Computed values

Sr2CuAu3Sn4 in P1, #1 by SevenNet-0 (machine-learned potential) -> G_Hill 11.25 GPa, Young's modulus (Voigt–Reuss–Hill average) 31.60 GPa, ω_max(Γ) of the simulation cell 152.2 cm-1, E_mix (ref. SrCu2Sn2 and SrAu2Sn2, both C2/m) 2.259 meV/atom, Poisson's ratio (Voigt–Reuss–Hill average) 0.404, longitudinal sound speed in the polycrystalline material 2.867 km s⁻¹
Ba3CaAg4Se2Te2F4 in I4mm by SevenNet-l3i5 (machine-learned potential) -> G_Hill 14.64 GPa, Young's modulus (Voigt–Reuss–Hill average) 39.37 GPa, ω_max(Γ) of the simulation cell 296.5 cm-1, E_mix (ref. Ba2Ag2SeTeF2 and Ca2Ag2SeTeF2, both P4mm) 9.615 meV/atom, Poisson's ratio (Voigt–Reuss–Hill average) 0.344, longitudinal sound speed in the polycrystalline material 3.202 km s⁻¹
ordered Ba0.5Sr0.5Ga3Al0.25In0.75 in I4mm, #107 by PET-OMat-S (machine-learned potential) -> G_Hill 14.98 GPa, Young's modulus (Voigt–Reuss–Hill average) 40.29 GPa, ω_max(Γ) of the simulation cell 303.4 cm-1, E_mix (ref. BaSrGa6Al2 and BaSrGa6In2, both P4mm) -0.592 meV/atom, Poisson's ratio (Voigt–Reuss–Hill average) 0.345, longitudinal sound speed in the polycrystalline material 3.339 km s⁻¹
LiSn3BiTe5 in R3m, #160 by PET-OMAD-S (machine-learned potential) -> G_Hill 16.85 GPa, Young's modulus (Voigt–Reuss–Hill average) 43.20 GPa, elastic constant C11 56.48 GPa, elastic constant C12 19.93 GPa, elastic constant C13 25.69 GPa, elastic constant C33 42.99 GPa
ZrHf2Se in Cmcm by PET-OMat-S (machine-learned potential) -> G_Hill 47.06 GPa, Young's modulus (Voigt–Reuss–Hill average) 124.4 GPa, ω_max(Γ) of the simulation cell 206.6 cm-1, Poisson's ratio (Voigt–Reuss–Hill average) 0.321, longitudinal sound speed in the polycrystalline material 4.086 km s⁻¹, aggregate shear-wave velocity V_S 2.096 km s⁻¹
ordered Hg0.5Zn0.5Se in Pna21, #33 by Stillinger-Weber (force field) -> G_Hill 22.67 GPa, Young's modulus (Voigt–Reuss–Hill average) 60.16 GPa, Poisson's ratio (Voigt–Reuss–Hill average) 0.327, longitudinal sound speed in the polycrystalline material 3.561 km s⁻¹, aggregate shear-wave velocity V_S 1.806 km s⁻¹, Debye temperature from elastic wave velocities 205.2 K
Hf8Ti4Os3Ru in I4/mmm, #139 by SevenNet-l3i5 (machine-learned potential) -> G_Hill 25.07 GPa, Young's modulus (Voigt–Reuss–Hill average) 70.88 GPa, ω_max(Γ) of the simulation cell 192.2 cm-1, Poisson's ratio (Voigt–Reuss–Hill average) 0.414, longitudinal sound speed in the polycrystalline material 3.631 km s⁻¹, aggregate shear-wave velocity V_S 1.392 km s⁻¹
Hf2Zr2SiC2 in Cmcm, #63 by PET-MAD-S 1.6 (machine-learned potential) -> G_Hill 108.8 GPa, Young's modulus (Voigt–Reuss–Hill average) 265.2 GPa, ω_max(Γ) of the simulation cell 583.0 cm-1, E_mix (ref. Zr4SiC2 and Hf4SiC2, both Cmcm) 24.82 meV/atom, Poisson's ratio (Voigt–Reuss–Hill average) 0.219, longitudinal sound speed in the polycrystalline material 5.818 km s⁻¹
Co6Ga5Al in Cmmm by PET-OMat-S (machine-learned potential) -> G_Hill 63.88 GPa, Young's modulus (Voigt–Reuss–Hill average) 170.6 GPa, Poisson's ratio (Voigt–Reuss–Hill average) 0.335, longitudinal sound speed in the polycrystalline material 5.513 km s⁻¹, aggregate shear-wave velocity V_S 2.745 km s⁻¹, Debye temperature from elastic wave velocities 401.6 K
TiTa5Pt2 in P-4m2, #115 by EAM (force field) -> G_Hill 45.94 GPa, Young's modulus (Voigt–Reuss–Hill average) 126.2 GPa, elastic constant C11 289.0 GPa, elastic constant C12 105.7 GPa, elastic constant C13 106.3 GPa, elastic constant C33 286.8 GPa
SrPdP in I41md, #109 by PET-OMAD-S (machine-learned potential) -> G_Hill 38.04 GPa, Young's modulus (Voigt–Reuss–Hill average) 98.86 GPa, elastic constant C11 125.6 GPa, elastic constant C12 45.64 GPa, elastic constant C13 61.47 GPa, elastic constant C33 161.7 GPa
Pd2Cu9Au3 in I4/mmm, #139 by SevenNet-l3i5 (machine-learned potential) -> G_Hill 34.18 GPa, Young's modulus (Voigt–Reuss–Hill average) 93.89 GPa, ω_max(Γ) of the simulation cell 234.9 cm-1, E_mix (ref. PdAu6 and PdCu6, both P4/mmm) -37.98 meV/atom, Poisson's ratio (Voigt–Reuss–Hill average) 0.374, longitudinal sound speed in the polycrystalline material 3.953 km s⁻¹